First-principles data

Task: estimate the rev-vdW-DF2 result for Hf on Mo's site beside a vacancy of S in free-standing monolayer 2H-MoS2 (remark: not checked against measurements).
Answer: formation energy when neutral (from hcp Hf, bcc Mo and α-S) 2.50 eV